Calculated properties

Calculations on the Al-P pair (Al on Mo's site and P on Mo's site) in Mo (space group Im-3m) (108-site supercell, 4.47 Å apart, on lattice sites 4.46 Å apart, sharing 2 host neighbours) with DFT-r2SCAN yield a relaxation volume change ΔV_rel on pairing of -0.1 Å^3, a largest shift in position of any host atom of 0.05 Å, an Al Bader charge of 1.05 e, a shortest aluminum-molybdenum distance of 2.76 Å, a distance of the aluminum atom from its nominal lattice position of 0.00 Å and a P Bader charge of -1.01 e.
With DFT-r2SCAN, we obtain for the N-N pair (interstitial N) in RuAl (space group Pm-3m) (CsCl type structure, 108-site supercell, 3.02 Å apart, sharing 2 host neighbours, each N beside 2 Al and 4 Ru) a relaxation volume change ΔV_rel on pairing of 0.2 Å^3, a largest shift in position of any host atom of 0.35 Å, a N Bader charge of -1.68 e and a shortest nitrogen-aluminum distance of 1.84 Å.